First-principles data

thortveitite-type scandium disilicate(110) surface, slab thickness = 10.1 Å by GGA-PBEsol → surface energy 0.95 J/m²
YRu2Si2 (I4/mmm), point defect Hf_Y, substituted fraction x = 1/5 by GGA-PBEsol → substitution energy 0.92 eV
Zr2Au (I4/mmm), point defect Ag_Au, substituted fraction x = 1/9 by GGA-PBE (remark: doubtful: the average over energy may be far from the value at the Fermi level itself, and can even change the other way) → density of states within about 0.4 eV of the Fermi level 0.684 states/eV per atom
ordered Mg0.5Cd0.5Sn0.5Ge0.5O3 (R3) by r²SCAN+rVV10 (remark: doubtful: it includes the strain energy of another functional's geometry) → formation energy -2.07 eV per atom
ordered Ta0.5Nb0.5C (C2/m) by SevenNet-l3i5 (machine-learned potential) → bulk modulus 311 GPa
AlInGa6As8 (I-42m) by GGA-PBEsol → mean electron effective mass 0.04 electron masses
Pt2Ge (P31m), point defect Al_Ge (site 2 of 2), substituted fraction x = 1/9 by GGA-PBE → lattice constant a 6.799 Å, lattice constant c 3.557 Å, mean distance from the doped site to its 9 nearest neighbours 2.592 Å, change in volume per atom -0.193 %
rutile vanadium dioxide(001) surface, slab thickness = 4.2 Å by GGA-PBEsol → mean distance to the nearest neighbour 1.805 Å, distance between the film's outermost nuclei 2.719 Å, shortest distance between two atoms 1.797 Å
ordered Mo0.75W0.25Si2(010) surface (Immm), slab thickness = 3.9 Å by r²SCAN → density of states within about 0.2 eV of the Fermi level 1.069 states/eV per atom
Al4As3P (P-43m) by LDA → density 3.466 g/cm³, mean distance to the nearest neighbour 2.398 Å, lattice constant a 5.585 Å, mean distance from P to its 4 nearest neighbours 2.377 Å, mean distance from As to its 4 nearest neighbours 2.433 Å
Ba2GeSe2S2 (P2_1/m) by r²SCAN → mean distance from S to its nearest neighbour 2.223 Å
Ga3Al2Sb5 (R3m), (11-20) surface, 6.6 Å film by vdW-DF-C09 → electron affinity 4.57 eV
Ge2SSe (Cm), (010) surface, 7.7 Å film by GGA-PBEsol → surface energy 0.31 J/m²
InAlO3 (Cm) by r²SCAN → mean electron effective mass 0.29 electron masses
molybdenum sulfide selenide (P-3m1), two-dimensional structure, 1-layer slab by PBE+D3(BJ) → cleavage energy 0.54 J/m²
In5NAs4 (Cm), neutral point defect In_i, 30-atom simulation cell by r²SCAN → largest shift of a host atom 3.152 Å
MgCdZn2O4 (Amm2), (010) surface, 7.9 Å film by WC → ionization potential 5.63 eV
ordered InI0.5Cl0.5, two-dimensional structure by HSE06 → ionization potential 5.19 eV
FeB-type HfSi (Pnma), neutral Hf vacancy, 32-atom cell, Hf-rich by optB88-vdW (remark: doubtful: it includes the strain energy of another functional's geometry) → formation energy 3.25 eV
rutile-type magnesium hydride(100) surface, slab thickness = 15.6 Å by r²SCAN+D3(BJ)-ATM → ionization potential 6.38 eV
In2Ga2AlAs5 (R3m) by r²SCAN (remark: doubtful: it includes the strain energy of another functional's geometry) → formation energy -0.44 eV per atom
Ga2InP3 (P3m1), point defect Si_Ga (site 1 of 2), substituted fraction x = 1/8 by B3LYP → theoretical gap between filled and empty levels 0.000 eV
molybdenum phosphide, film, in (11-20) orientation,, roughly 10 Å in thickness, outermost P sites occupied by Sb by GGA-PBE → work function 4.62 eV
alpha2-trititanium aluminide(0001) surface, slab thickness = 11.5 Å by LDA → work function 4.42 eV